AgInO₂(01-12)/CdZnTe₂(001) [zincblende (100)] interface / r2SCAN+rVV10 with HSE06 band edges / ΔE_v (film relative to the substrate) -1.62 eV / ΔE_c (film relative to the substrate) -1.53 eV